Sn-doped HfO₂ (polar phase, isolated dopant, Δμ(O) = −2 eV) by VASP (HSE06 single points, Freysoldt) (remark: Fermi level 2 eV below the conduction edge) → energy of formation 0.511 eV